DFT results

TaNbCo4 in P-3m1, +2% biaxial strain in the (0001) plane by PW91 => theoretical bandgap energy 0.0 eV
Sb₂Se₂Te in R3̄m, no. 166, (0001) biaxial strain, ε = +2% by HSE => theoretical bandgap energy 0.4 eV